Q: What does r2SCAN+SOC give for the (100) face of Ag7 Al1 [I4/mmm] (10.1 Å thick film)?
A: The electron work function is 4.25 eV.

Q: What does DFT (PBEsol) give for the (10-10) face of Mo2 N3 Ta1 [P-31m] (12.9 Å thick film)?
A: The electron work function is 3.87 eV.

Q: What does HSE06 hybrid DFT give for the (100) face of Ge1 Pt2 Sr1 Zn1 [I-4m2] (4.3 Å thick film) (remark: doubtful)?
A: The electron work function is 3.43 eV.

Q: What does r2SCAN meta-GGA give for the (100) surface of MgPtIn [I4mm] (8.7 Å film)?
A: The electron work function is 3.89 eV.